{"compound": "orthorhombic Ba7Ga4Sb9", "space_group": "Pmmn, No. 59", "method": "r2SCAN+rVV10", "average Ba Bader charge [e]": 1.32, "average Ga Bader charge [e]": 0.19, "average Sb Bader charge [e]": -1.11}